Computed values

PBEsol gives aktashite (Cu6Hg3As4S12) (-3% uniaxial strain along [0001], other dimensions held) a calculated E_gap of 0.4 eV.
PBE predicts that monoclinic LiCuAg6O4 (space group #5) (+2% biaxial strain in the (010) plane) (remark: doubtful: the gap is so narrow that the bands may be crossed or inverted) has a calculated E_gap of 0.0 eV.